Within harmonic transition-state theory on rev-vdW-DF2, dissociation of adsorbed CH₃NCH₂ into adsorbed CH₃NCH and an adsorbed H atom on Al-terminated γ-TiAl(110) (remark: this method missed its lab check on barriers) is found to have a log10 of the rate constant of the forward reaction in s⁻¹ at 200 °C of 10.7, a log10 of the rate constant of the forward reaction in s⁻¹ at 300 °C of 11.2, a log10 of the rate constant of the forward reaction in s⁻¹ at 400 °C of 11.5, a log10 of the reverse rate constant in s⁻¹ at 300 °C, per site at unit coverages of 5.9 and a log10 of the fraction of gas-phase collisions with the surface that lead to reaction at 300 °C of 0.0.

Within harmonic transition-state theory on RPBE//rev-vdW-DF2, the reaction NbH(Cp)* → NbH* + (Cp)* on Si-terminated NbSi2(10-12) (remark: no saddle, and the path may rise further) is found to have a log10 of the rate constant of the forward reaction in s⁻¹ at 200 °C of -17.0, a log10 of the rate constant of the forward reaction in s⁻¹ at 300 °C of -11.9 and a log10 of the rate constant of the forward reaction in s⁻¹ at 400 °C of -8.2.

the loss of iodine from Al(CH₃CH(CH₂)CH₃)3I* to form Al(CH₃CH(CH₂)CH₃)3* and I* on aluminum-terminated Al₃Ta(110) was studied in harmonic transition-state theory on rev-vdW-DF2 (remark: this method missed its lab check on barriers; only an estimate, as no saddle converged), where its log10 of the rate constant of the forward reaction in s⁻¹ at 200 °C equals 8.5, its log10 of the rate constant of the forward reaction in s⁻¹ at 300 °C equals 9.3, its log10 of the rate constant of the forward reaction in s⁻¹ at 400 °C equals 9.8 and its log10 of the reverse rate constant in s⁻¹ at 300 °C, per site at unit coverages equals 9.3.

the reaction Ru(C2H5)Cp(CO)2* → Ru(cyclo[CCHCHCHCH])(C2H5)(CO)2* + H* on Ru(0001) precovered with 10.1 O per nm² (1.59 nm² cell) was studied in harmonic transition-state theory on rev-vdW-DF2 (remark: this method missed its lab check on clean surfaces' barriers; may be too fast, as any rise to the separated fragments isn't counted), where its log10 of the rate constant of the forward reaction in s⁻¹ at 200 °C equals 4.4, its log10 of the rate constant of the forward reaction in s⁻¹ at 300 °C equals 6.2 and its log10 of the rate constant of the forward reaction in s⁻¹ at 400 °C equals 7.5.

loss of one H atom from adsorbed CH₃C(CH)OH to the surface, forming CH₃C(CH)O* and H*, on Si-terminated NiSi₂(111) was studied in harmonic transition-state theory on r²SCAN+rVV10//rev-vdW-DF2 (remark: the same calculation in rev-vdW-DF2 missed its lab check on barriers), where its log10 of the rate constant of the forward reaction in s⁻¹ at 200 °C equals 5.0, its log10 of the rate constant of the forward reaction in s⁻¹ at 300 °C equals 6.2, its log10 of the rate constant of the forward reaction in s⁻¹ at 400 °C equals 7.1 and its log10 of the reverse rate constant in s⁻¹ at 300 °C, per site at unit coverages equals -0.9.

cyclo[CH(SiCl₃)CHCHCHCH]* -> (Cp)* + SiCl₃* on Si-terminated Mo₃Si(110) was studied in harmonic transition-state theory on RPBE//rev-vdW-DF2 (remark: the reactant is unbound in this method, so this means little), where its log10 of the rate constant of the forward reaction in s⁻¹ at 200 °C equals 3.5, its log10 of the rate constant of the forward reaction in s⁻¹ at 300 °C equals 5.1 and its log10 of the rate constant of the forward reaction in s⁻¹ at 400 °C equals 6.3.

the reaction SiCl2F* → SiCl2* + F* on Si-terminated C54-TiSi2(111) was studied in harmonic transition-state theory on optB88-vdW//rev-vdW-DF2 (remark: the same calculation in rev-vdW-DF2 missed its lab check on barriers), where its log10 of the rate constant of the forward reaction in s⁻¹ at 200 °C equals 7.8, its log10 of the rate constant of the forward reaction in s⁻¹ at 300 °C equals 8.7, its log10 of the rate constant of the forward reaction in s⁻¹ at 400 °C equals 9.3 and its log10 of the reverse rate constant in s⁻¹ at 300 °C, per site at unit coverages equals 11.2.

Within harmonic transition-state theory on RPBE//rev-vdW-DF2, the reaction Ir(cod)(Cp)* → Ir(cod)* + (Cp)* on Ir(211) (cod: 1,5-cyclooctadiene) (remark: the path may rise further; only an estimate, as no saddle converged) is found to have a log10 of the rate constant of the forward reaction in s⁻¹ at 200 °C of 13.0, a log10 of the rate constant of the forward reaction in s⁻¹ at 300 °C of 13.1, a log10 of the rate constant of the forward reaction in s⁻¹ at 400 °C of 13.1, a log10 of the reverse rate constant in s⁻¹ at 300 °C, per site at unit coverages of -16.2 and a log10 of the fraction of gas-phase collisions with the surface that lead to reaction at 300 °C of -6.3.

the reaction Si(CH3)2(N(CH3)2)* → N(CH3)2* + Si(CH3)2* on W(110) was studied in harmonic transition-state theory on RPBE//rev-vdW-DF2, where its log10 of the rate constant of the forward reaction in s⁻¹ at 200 °C equals 7.6, its log10 of the rate constant of the forward reaction in s⁻¹ at 300 °C equals 8.7, its log10 of the rate constant of the forward reaction in s⁻¹ at 400 °C equals 9.4 and its log10 of the reverse rate constant in s⁻¹ at 300 °C, per site at unit coverages equals 5.3.

Within harmonic transition-state theory on optB88-vdW//rev-vdW-DF2, SiCl₂F* → SiClF* + Cl* on the Ni/Si-terminated NiSi(010) surface (lattice parameters b < a < c) (remark: the same calculation in rev-vdW-DF2 missed its lab check on barriers) is found to have a log10 of the rate constant of the forward reaction in s⁻¹ at 200 °C of 10.8, a log10 of the rate constant of the forward reaction in s⁻¹ at 300 °C of 11.0, a log10 of the rate constant of the forward reaction in s⁻¹ at 400 °C of 11.2 and a log10 of the reverse rate constant in s⁻¹ at 300 °C, per site at unit coverages of 6.0.

the elementary step SiBr₂CH₃* + * → CH₃* + SiBr₂* on tetragonal MoSi₂(112) with Si termination was studied in harmonic transition-state theory on r²SCAN+rVV10//rev-vdW-DF2 (remark: the same calculation in rev-vdW-DF2 missed its lab check on barriers), where its log10 of the rate constant of the forward reaction in s⁻¹ at 200 °C equals -6.7, its log10 of the rate constant of the forward reaction in s⁻¹ at 300 °C equals -3.3, its log10 of the rate constant of the forward reaction in s⁻¹ at 400 °C equals -0.9 and its log10 of the reverse rate constant in s⁻¹ at 300 °C, per site at unit coverages equals -5.3.

the reaction MoCp(CO)2(NO)* + O* → Mo(CO)2(NO)* + cyclo[CH(O)CHCHCHCH]* on Mo(111) was studied in harmonic transition-state theory on optB88-vdW//rev-vdW-DF2 (remark: the same calculation in rev-vdW-DF2 missed its lab check on barriers; only an estimate, as no saddle converged), where its lg(k_f/s⁻¹) at 200 °C, site-normalised, unit coverages equals -12.1, its lg(k_f/s⁻¹) at 300 °C, site-normalised, unit coverages equals -7.9, its lg(k_f/s⁻¹) at 400 °C, site-normalised, unit coverages equals -5.0 and its log10 of the reverse rate constant in s⁻¹ at 300 °C, per site at unit coverages equals 3.0.